the reaction MoI4* → MoI3* + I* on Si-terminated Mo3Si(110) precovered with 7.4 CH3 per nm², 1.35 nm² cell by RPBE//rev-vdW-DF2 (remark: the layer has a lower arrangement that the search missed; the layer rearranges into a higher form than its reference, and a lower one may exist; any barrier to entering the layer is left out; only an estimate, as no saddle converged) => energy of the transition state relative to the gas-phase reactant 1.98 eV
the reaction HCOOH* → COOH* + H* on Ir(211) precovered with 1.6 (EtCp) per nm², 1.82 nm² cell by rev-vdW-DF2 (remark: this method missed its lab check on clean surfaces' barriers; any barrier to entering the layer is left out) => energy of the transition state relative to the gas-phase reactant -0.75 eV
HCOOH* → CHOH* + O* on Ru(0001) with 1.3 hfac ligands per nm² preadsorbed, 1.59 nm² cell, hfac: hexafluoroacetylacetonate by optB88-vdW//rev-vdW-DF2 (remark: the same calculation in rev-vdW-DF2 missed its lab check on clean surfaces' barriers; any barrier to entering the layer is left out) => energy of the transition state relative to the gas-phase reactant -0.26 eV
Cl abstraction from adsorbed SiCl3N(C(CH3)(NCH(CH3)2))(CH(CH3)2) to give adsorbed SiCl2N(C(CH3)(NCH(CH3)2))(CH(CH3)2) and adsorbed Cl on the Ni/Si-terminated NiSi(010) surface (axes b < a < c) by optB88-vdW//rev-vdW-DF2 (remark: the same calculation in rev-vdW-DF2 missed its lab check) => energy of the transition state relative to the gas-phase reactant -0.84 eV
the reaction CH3CH2OH* → CH2CH2OH* + H* on Rh(111) precovered with 1.9 (Cp) per nm², 1.57 nm² cell by optB88-vdW//rev-vdW-DF2 (remark: the same calculation in rev-vdW-DF2 missed its lab check on clean surfaces' barriers; any barrier to entering the layer is left out) => energy of the transition state relative to the gas-phase reactant 0.11 eV
reaction Co(iPr-amd)2* → Co(CH3CH(CH3)NC(CH2)NCH(CH3)CH3)(iPr-amd)* + H* on Si-terminated CoSi2(111) precovered with 4.0 CH3 per nm², 1.49 nm² cell, iPr-amd: N,N'-diisopropylacetamidinate by RPBE//rev-vdW-DF2 (remark: may be bound too weakly, as this method favours another spin) => energy of the transition state relative to the gas-phase reactant 2.87 eV
the reaction SiHCl3* → SiHCl2* + Cl* on Co/Si-terminated CoSi(100) precovered with 3.4 CH2CHCH2 per nm², 1.17 nm² cell by RPBE//rev-vdW-DF2 (remark: the barrier may be too high, as the path starts above the reactants' lowest state; the layer rearranges into a higher form than its reference, and a lower one may exist; the barrier may be too low, as DFT didn't follow the whole path) => energy of the transition state relative to the gas-phase reactant 1.84 eV, energy of the transition state less that on the clean surface, both relative to the gas 1.72 eV
elementary step AlH3(N(CH3)3)(ads) → AlH2(N(CH3)3)(ads) + H(ads) on Mo(110) bearing an I precoverage of 5.3 nm⁻², 1.12 nm² of surface per periodic cell by optB88-vdW//rev-vdW-DF2 (remark: the same calculation in rev-vdW-DF2 missed its lab check on clean surfaces' barriers) => energy of the transition state relative to the gas-phase reactant -2.10 eV, energy of the transition state less that on the clean surface, both relative to the gas 1.23 eV
the reaction NbBr5* → NbBr4* + Br* on Si-terminated NbSi2(10-12) precovered with 7.8 Cl per nm², 1.53 nm² cell by RPBE//rev-vdW-DF2 (remark: the layer has a lower arrangement that the search missed; the surface itself rearranges; the layer rearranges into a higher form than its reference, and a lower one may exist; any barrier to entering the layer is left out) => energy of the transition state relative to the gas-phase reactant 1.84 eV
elementary step TaF5* → TaF4* + F* on the Si termination of TaSi2(10-12) at 17.7 nm⁻² Ta precoverage, 1.53 nm² of surface per periodic cell by rev-vdW-DF2 (remark: this method missed its lab check on clean surfaces' barriers; the layer has a lower arrangement that the search missed; the surface itself rearranges; a lower path, on which other bonds change too, may exist) => energy of the transition state relative to the gas-phase reactant -4.15 eV, energy of the transition state less that on the clean surface, both relative to the gas -3.83 eV
WOF4* → WOF3* + F* on Si-terminated tetragonal WSi2(112) with 14.5 F/nm² preadsorbed, 1.24 nm² of surface per periodic cell by RPBE//rev-vdW-DF2 (remark: the layer has a lower arrangement that the search missed; the surface itself rearranges; the layer rearranges into a higher form than its reference, and a lower one may exist; may include a further rebuilding of the surface) => energy of the transition state relative to the gas-phase reactant 2.87 eV
reaction Al(CH3CH(CH2)CH3)3* → Al(CH3CH(CH2)CH3)2* + CH3CH(CH2)CH3* on Al/Sc-terminated Al3Sc(111) precovered with 2.5 CH3CH(CH2)CH3 per nm², 2.03 nm² of surface per periodic cell by RPBE//rev-vdW-DF2 (remark: any barrier to entering the layer is left out) => energy of the transition state relative to the gas-phase reactant 2.56 eV